First-principles data

At the optB88-vdW level, Ta_W (site 4 of 4) in W4S5Se3 [P3m1] (1 in 12) shows a calculated widest gap near the Fermi level of 0.301 eV and a calculated gap between filled and empty levels of 0.000 eV.
Experiment gives CaLa2S4 (Th3P4 type, I-43d) a band gap of 2.7 eV (powder). At the PBEsol level, CaLa2S4 [I-42d] shows a calculated widest gap near the Fermi level of 1.925 eV and a calculated gap between filled and empty levels of 1.925 eV.